Calculated properties

Within r2SCAN+U, monoclinic Fe1 Mo1 O8 Sr4 (space group C2/m, No. 12) is found to have an effective mass of holes in the b direction of 4.2 m_0, a [101̄] hole mass of 6.0 m_0 and a [101] hole mass of 41 m_0.
Ba2Ag2TeSe2 (space group C2/m) was studied in r2SCAN+rVV10, where its mean Bader effective charge QB of Ag equals 0.19 e, its mean Bader effective charge QB of Ba equals 1.42 e, its mean Bader effective charge QB of Te equals -1.02 e and its mean Bader effective charge QB of Se equals -1.10 e.
Within r2SCAN+rVV10, orthorhombic Ag2 Ba1 Se4 Si1 (space group I222, No. 23) is found to have a ∂Eg/∂p of -53.1 meV/GPa, a theoretical bandgap volume deformation potential αV of 2.10 eV, a theoretical logarithmic volume derivative of the minimum direct bandgap of 1.93 eV and a bulk modulus B of 39.5 GPa.
monoclinic O5 Rb1 Ti1 U1 (space group C2/c, No. 15) was studied in r2SCAN+U, where its energy above the convex hull equals 41 meV atom⁻¹ and its mass density equals 5.49 g cm⁻³.
tetragonal Ca2 Cu1 Pt3 Sb4 (space group P4̄m2, No. 115) was studied in DFT (r2SCAN), where its hyperbolic bandwidth equals 0.00 eV and its absorptive part ε2 of the interband dielectric function averaged from 800 to 2500 nm equals 31.
Within r2SCAN+rVV10, triclinic C₂₂H₁₆N₂O (space group P1, No. 1) is found to have a mean Bader effective charge QB of C of 0.08 e, a mean Bader effective charge QB of H of 0.06 e, a mean Bader effective charge QB of O of -1.22 e and a mean Bader effective charge QB of N of -0.81 e.
monoclinic Au1 P1 Se2 Y4 (space group P2/m, No. 10) was studied in DFT (r2SCAN) (remark: metallic, and in good metals electrons carry most of the heat), where its ratio of bulk to shear moduli (K/G) equals 2.05, its longitudinal acoustic velocity equals 4.51 km s⁻¹, its vt equals 2.45 km s⁻¹, its average sound speed v_avg equals 2.73 km s⁻¹, its T_Debye equals 281 K and its glass limit of κ_lat equals 0.62 W/m-K.
orthorhombic B5 Na3 Pt9 (space group Cmcm, No. 63) was studied in DFT (r2SCAN), where its partial DOS of Pt 5d states at EF per eV and Pt atom equals 0.11 and its partial DOS of B 2p states at EF per eV and B atom equals 0.11.
Within r2SCAN+rVV10, monoclinic I6 Li1 Na2 Rb3 (space group C2/m, No. 12) is found to have an unsigned quadrupole coupling constant (QCC) of Li of 0.018 MHz and a highest Li NQR frequency of 0.009 MHz.
Within DFT (r2SCAN), tetragonal Co3 Ga2 Zn1 (space group P4/mmm, No. 123) is found to have a formation energy from the elements of -0.1 eV per atom.
monoclinic Hg4 Se6 Si1 (space group Cc, No. 9) was studied in r2SCAN+rVV10, where its ΔE(VB1–VB2) equals 0.00 eV.
YSc4Rh5 (space group P4/mmm) was studied in DFT (r2SCAN), where its mean Bader effective charge QB of Y equals 1.57 e, its mean Bader effective charge QB of Sc equals 1.58 e and its mean Bader effective charge QB of Rh equals -1.58 e.
Within DFT (r2SCAN), CeCo3B2 (space group P6/mmm) is found to have a R(450 nm) of 56 %, a R(550 nm) of 56 %, a R(633 nm) of 56 % and a R(650 nm) of 56 %.
tetragonal Pd2 Sn2 Y1 (space group P4/nmm, No. 129) was studied in DFT (r2SCAN), where its real part of the dielectric function at 633 nm equals -6.3 and its ε2 at 633 nm equals 11.
Li2AgMnBr6 (space group P1) was studied in r2SCAN+U+rVV10, where its formation energy from the elements equals -1.1 eV per atom.
Fr2Li2CoO4 (space group P-1) was studied in r2SCAN+U, where its principal EFG component Vzz at the Co site equals 4.74 ×10²¹ V/m², its Co quadrupolar asymmetry parameter ηQ equals 0.99, its unsigned quadrupole coupling constant (QCC) of Co equals 48.1 MHz and its highest Co NQR frequency equals 9.22 MHz.